Al₂AsB₆P₂Sb₅ (space group Cm) was studied in PET-OMAD-S (machine-learned potential), where its volume equals 18 Å³/atom.
double perovskite strontium aluminum niobate (+1.5% biaxial strain in the (001) plane) was studied in hybrid DFT (HSE06), where its computed band gap equals 4.5 eV.